r²SCAN shifted to the HSE06 gap predicts that As4 Si1 Sn1 Zn2 [I-4] has a long-wavelength refractive index of 3.34, a high-frequency relative permittivity of 11.2, a refractive index at 589 nm of 4.06, a zero-frequency electronic birefringence Δn(0) of 0.002, a Δn at 589 nm of 0.061 and a photon energy hν at the 1 per micron onset of direct absorption of 1.44 eV.
r²SCAN+rVV10 shifted to the HSE06 gap predicts that Cs1 K1 S1 Se2 Si1 [C2/m] has a long-wavelength refractive index of 1.98, a high-frequency relative permittivity of 3.91, a refractive index at 589 nm of 2.04, a zero-frequency electronic birefringence Δn(0) of 0.140, a Δn at 589 nm of 0.172 and an Abbe no. of 20.
r²SCAN shifted to the HSE06 gap predicts that As1 O6 Y3 [Cmc2_1] has a long-wavelength refractive index of 1.97, a high-frequency relative permittivity of 3.89, a refractive index at 589 nm of 2.01, a zero-frequency electronic birefringence Δn(0) of 0.045, a Δn at 589 nm of 0.048 and an Abbe no. of 32.
r²SCAN shifted to the HSE06 gap predicts that MgCd2PuO6 [R3] has a long-wavelength refractive index of 2.16, a high-frequency relative permittivity of 4.64, a refractive index at 589 nm of 2.24, a zero-frequency electronic birefringence Δn(0) of 0.060, a Δn at 589 nm of 0.069 and a photon energy hν at the 1 per micron onset of direct absorption of 2.70 eV.
r²SCAN+rVV10 shifted to the HSE06 gap gives Au3 Nb1 Te4 [P-43m] a long-wavelength refractive index of 3.28, a high-frequency relative permittivity of 10.8, a refractive index at 589 nm of 4.49, a photon energy hν at the 1 per micron onset of direct absorption of 1.94 eV, a calculated E_onset − E_g of 0.36 eV and a photon energy hν at the 10 per micron onset of direct absorption of 2.02 eV.
r²SCAN+rVV10 shifted to the HSE06 gap predicts that C12H10CdCl2N6S2 [P2/c] has a long-wavelength refractive index of 2.03, a high-frequency relative permittivity of 4.11, a refractive index at 589 nm of 1.69, a zero-frequency electronic birefringence Δn(0) of 0.528, a Δn at 589 nm of 1.019 and a photon energy hν at the 1 per micron onset of direct absorption of 1.44 eV.
r²SCAN+rVV10 shifted to the HSE06 gap gives C4H10AuO2PSe2 [Iba2] a long-wavelength refractive index of 2.00, a high-frequency relative permittivity of 4.01, a refractive index at 589 nm of 2.15, a zero-frequency electronic birefringence Δn(0) of 0.233, a Δn at 589 nm of 0.471 and a photon energy hν at the 1 per micron onset of direct absorption of 2.51 eV.
r²SCAN+rVV10 shifted to the HSE06 gap gives Cd2 K2 Se2 Te1 [C2/m] a long-wavelength refractive index of 2.30, a high-frequency relative permittivity of 5.27, a refractive index at 589 nm of 2.51, a zero-frequency electronic birefringence Δn(0) of 0.295, a Δn at 589 nm of 0.559 and a photon energy hν at the 1 per micron onset of direct absorption of 2.20 eV.
r²SCAN shifted to the HSE06 gap predicts that Br2 F11 K1 [I4/mcm] has a long-wavelength refractive index of 1.64, a high-frequency relative permittivity of 2.68, a refractive index at 589 nm of 1.68, a zero-frequency electronic birefringence Δn(0) of 0.036, a Δn at 589 nm of 0.056 and an Abbe no. of 19.
r²SCAN+U shifted to the HSE06 gap gives Cd1 Co1 O8 Pu2 [Cmmm] a long-wavelength refractive index of 2.60, a high-frequency relative permittivity of 6.74, a zero-frequency electronic birefringence Δn(0) of 0.929, a Δn at 589 nm of 5.070, a photon energy hν at the 1 per micron onset of direct absorption of 2.15 eV and a calculated E_onset − E_g of 0.06 eV.
r²SCAN shifted to the HSE06 gap predicts that Ba2 Nb1 S6 Sc1 [R-3m] has a long-wavelength refractive index of 3.13, a high-frequency relative permittivity of 9.79, a refractive index at 589 nm of 3.17, a zero-frequency electronic birefringence Δn(0) of 0.052, a Δn at 589 nm of 0.556 and a photon energy hν at the 1 per micron onset of direct absorption of 1.12 eV.
r²SCAN shifted to the HSE06 gap gives Ca2 Mo2 O12 Ra3 Sr1 [P-4m2] a long-wavelength refractive index of 2.14, a high-frequency relative permittivity of 4.59, a refractive index at 589 nm of 2.23, a zero-frequency electronic birefringence Δn(0) of 0.001, a Δn at 589 nm of 0.001 and an Abbe no. of 18.